Formula, Case, Method, Remark, Isotropic hyperfine parameter a for ²⁷Al [MHz], b(²⁷Al) = (A_∥ − A_iso)/2 [MHz]
wurtzite aluminum nitride, "H_i center, charge 0, spin 1/2, about C3v symmetry, nucleus: Al with 4 N at 1.89 Å, 3.8 Å from the atom with the most spin, mean of 3 alike", r2SCAN on HSE06 geometries, this charge is never the stable one; the isotropic part lacks core polarization, 3.27, 0.61
α-alumina, "N_i center, charge +2, spin 1/2, about C1 symmetry, nucleus: Al with 6 O at 1.81 to 2.03 Å, 2.55 Å from the atom with the most spin", PBEsol on HSE06 geometries, "a lower, rearranged state exists; the isotropic part lacks core polarization", 32.9, 2.86